DFT-PBEsol run on CuScO3 (Pbcm) finished: onset of strong absorption (10 per μm) = 1.464 eV, reflectance at 589 nm = 42.86 %, refractive index at 589 nm = 2.813, extinction coefficient at 589 nm = 2.270, refractive index at 193 nm = 2.328, extinction coefficient at 193 nm = 1.348
DFT-HSE06 run on AlBi2S4I (C2/m), +1% biaxial strain in the (001) plane finished: onset of strong absorption (10 per μm) = 2.979 eV, reflectance at 589 nm = 27.88 %, refractive index at 589 nm = 3.237, extinction coefficient at 589 nm = 0.004, refractive index at 193 nm = 1.265, extinction coefficient at 193 nm = 1.688
DFT-HSE06 run on TiAg2Rb2Se4 (C222) finished: onset of strong absorption (10 per μm) = 3.099 eV, reflectance at 589 nm = 17.09 %, refractive index at 589 nm = 2.409, extinction coefficient at 589 nm = 0.000, refractive index at 193 nm = 1.866, extinction coefficient at 193 nm = 1.156
mBJ run on 2H-CuYO2 (P63/mmc), -4.5% biaxial strain in the (0001) plane, other dimensions held finished: onset of strong absorption (10 per μm) = 3.027 eV, reflectance at 589 nm = 15.54 %, refractive index at 589 nm = 2.301, extinction coefficient at 589 nm = 0.000, refractive index at 193 nm = 1.712, extinction coefficient at 193 nm = 0.327
r2SCAN+D3(BJ) run on C5H3ClN2O2 (P1), at 4 GPa finished: onset of strong absorption (10 per μm) = 2.647 eV, reflectance at 589 nm = 16.07 %, refractive index at 589 nm = 2.338, extinction coefficient at 589 nm = 0.000, refractive index at 193 nm = 1.464, extinction coefficient at 193 nm = 0.873
rev-vdW-DF2 run on GeAsS3 (C2/m), on the lattice of SiAsS3 finished: onset of strong absorption (10 per μm) = 1.915 eV, reflectance at 589 nm = 41.65 %, refractive index at 589 nm = 4.464, refractive index at 193 nm = 1.530, extinction coefficient at 193 nm = 1.750; vs observed: GeAsS3 (amorphous): refractive index = 2.3 (film, at 632.8 nm, after halogen lamp exposure)
DSH run on SnO (Pca21), -1.5% uniaxial strain along [100] finished: onset of strong absorption (10 per μm) = 3.515 eV, reflectance at 589 nm = 19.77 %, refractive index at 589 nm = 2.601, extinction coefficient at 589 nm = 0.000, refractive index at 193 nm = 1.708, extinction coefficient at 193 nm = 1.304; vs observed: unstrained SnO (P4/nmm): refractive index = 2.78 (at 589 nm)
DFT-r2SCAN run on luzonite Cu3AsS4 finished: onset of strong absorption (10 per μm) = 0.781 eV, reflectance at 589 nm = 29.77 %, refractive index at 589 nm = 3.105, extinction coefficient at 589 nm = 0.913, refractive index at 193 nm = 2.430, extinction coefficient at 193 nm = 1.270; vs observed: Cu3AsS4 (enargite, Pmn21): refractive index = 2.82 (least principal value)
DFT-r2SCAN run on V2ZnO6 (C2) finished: onset of strong absorption (10 per μm) = 3.311 eV, reflectance at 589 nm = 17.30 %, refractive index at 589 nm = 2.424, extinction coefficient at 589 nm = 0.000, refractive index at 193 nm = 1.888, extinction coefficient at 193 nm = 1.557
DFT-r2SCAN run on Ruddlesden-Popper ZrBa2O4 finished: onset of strong absorption (10 per μm) = 4.669 eV, reflectance at 589 nm = 12.73 %, refractive index at 589 nm = 2.110, extinction coefficient at 589 nm = 0.000, refractive index at 193 nm = 2.312, extinction coefficient at 193 nm = 1.033
GW (G0W0@r2SCAN) run on Sr2FeAsO6 (I4/m), spins ferromagnetic finished: onset of strong absorption (10 per μm) = 4.083 eV, reflectance at 589 nm = 14.68 %, refractive index at 589 nm = 2.242, extinction coefficient at 589 nm = 0.000, refractive index at 193 nm = 1.824, extinction coefficient at 193 nm = 0.661
DFT-r2SCAN run on ZnHgMg2S4 (Cm), +1.5% biaxial strain in the (010) plane finished: onset of strong absorption (10 per μm) = 2.931 eV, reflectance at 589 nm = 19.31 %, refractive index at 589 nm = 2.557, extinction coefficient at 589 nm = 0.153, refractive index at 193 nm = 2.497, extinction coefficient at 193 nm = 1.539